Sc₃Zn₄Al₂(010) surface (C2/m), 8.6 Å slab | HSE | electronic density of states near the Fermi level (within about 0.2 eV) 0.617 states/eV per atom